Calculated properties

Calculations on Al₂NP [R3m] (P = 5 GPa) with DFT (LDA) yield a calculated band gap of 0.00 eV. With WC, we obtain for ordered AlP₀.₆As₀.₄ [Imm2] (remark: doubtful) a mean electron mass of 0.33 electron masses.